First-principles data

Calculations on an In atom (bonded to 6 O at 2.13 to 2.32 Å) in indium zinc oxide (amorphous, 1 In per 3 Zn) (non-defective cell, melt-quench realization 2) with r2SCAN (remark: such values missed their lab check, which had only other elements; a learned potential made the glass) yield a quadrupole coupling C_Q of ¹¹⁵In of 126 MHz and a field-gradient asymmetry η of 0.58.
Calculations on an In atom (bonded to 6 O; 3.23 Å from the defect) at interstitial H (charge -1; as H on metal; nearest metals In at 1.8 Å, Zn at 2.3 Å, Zn at 2.7 Å, Zn at 2.9 Å and Zn at 3.0 Å) in amorphous In-Zn oxide (In:Zn = 1:1) with LAK on r²SCAN geometries (remark: such values missed their lab check, which had only other elements; a learned potential made the glass; usually not the lowest form at this charge; includes a lasting rearrangement of the glass) yield a quadrupole coupling C_Q of ¹¹⁵In of 230 MHz.
Calculations on an In atom (bonded to 6 O; 3.70 Å from the defect) at an O vacancy holding one H (charge +1; as H on metal; the missing O was bonded to 4 In; nearest metals In at 1.8 Å, In at 2.6 Å, In at 2.6 Å, In at 3.6 Å and In at 3.6 Å) in amorphous In₂O₃ (a-In₂O₃) with LAK on r²SCAN geometries (remark: such values missed their lab check, which had only other elements; a learned potential made the glass; includes a lasting rearrangement of the glass) yield a quadrupole coupling C_Q of ¹¹⁵In of 237 MHz.
Calculations on an In atom (bonded to 6 O at 2.10 to 2.43 Å) in a-In–Ga–Zn–O with cation ratio In:Ga:Zn = 4:2:3 (non-defective cell, melt-quench realization 2) with HSE06 on r²SCAN geometries (remark: such values missed their lab check, which had only other elements; a learned potential made the glass; the sign means little, as η is near 1) yield a quadrupole coupling C_Q of ¹¹⁵In of 270 MHz.